Calculated properties

LAK on r²SCAN geometries gives an O atom (bonded to 3 In; 3.28 Å from the defect) at an O vacancy holding one H (charge +1; as H on metal; the missing O was bonded to 3 In; nearest metals In at 2.2 Å, In at 2.2 Å, In at 3.0 Å, Zn at 3.2 Å and In at 3.7 Å) in low-density a-InGaZnO$_4$ model with ρ = 4.75 g·cm⁻³ (remark: such values missed their lab check; a learned potential made the glass; the sign means little, as η is near 1) a quadrupole coupling C_Q of ¹⁷O of -3.78 MHz.